Simulation summary

Task: estimate the G0W0@r2SCAN result for orthorhombic F6 Hg2 Xe1 in Cmce, orthorhombic.
Answer: minimum over k of Ec(k) − Ev(k) in r2SCAN-based G0W0 3.50 eV and ΔEg (direct minus fundamental, G0W0 from r²SCAN) 0.00 eV

Q: What does G0W0@r2SCAN give for monoclinic Ca1 N1 Na21 O37 Zr12 in Cm, monoclinic?
A: The minimum over k of Ec(k) − Ev(k) in r2SCAN-based G0W0 is 5.54 eV and the ΔEg (direct minus fundamental, G0W0 from r²SCAN) is 0.02 eV.

Task: estimate the G0W0@r2SCAN result for Li24Zr6O19(O2)5 in P1 (start: r²SCAN).
Answer: minimum over k of Ec(k) − Ev(k) in r2SCAN-based G0W0 5.75 eV and ΔEg (direct minus fundamental, G0W0 from r²SCAN) 0.29 eV

Task: estimate the G0W0@r2SCAN result for rhombohedral Li1 N1 O3 in R-3c, rhombohedral.
Answer: minimum over k of Ec(k) − Ev(k) in r2SCAN-based G0W0 7.77 eV and ΔEg (direct minus fundamental, G0W0 from r²SCAN) 0.42 eV

Q: What does G0W0@r2SCAN give for Ag3In(PO4)2 in C2/m?
A: The minimum over k of Ec(k) − Ev(k) in r2SCAN-based G0W0 is 3.89 eV and the ΔEg (direct minus fundamental, G0W0 from r²SCAN) is 0.33 eV.

Task: estimate the G0W0@r2SCAN result for orthorhombic K3 Sb2 Tm1 in Ibam, orthorhombic (start: r²SCAN) (remark: 4f levels left out).
Answer: minimum over k of Ec(k) − Ev(k) in r2SCAN-based G0W0 2.15 eV and ΔEg (direct minus fundamental, G0W0 from r²SCAN) 0.00 eV